Simulation summary

At the r2SCAN meta-GGA level, the Pd atom at the [1-210]-axis symmetric tilt grain boundary on the (20-21) plane of hcp Ru (substituting for Ru 2.4 Å from the boundary plane, one solute atom per 0.72 nm²) (remark: this method missed its lab check) shows a segregation energy relative to a substitutional site in bulk Ru (negative = favorable segregation) of -0.07 eV.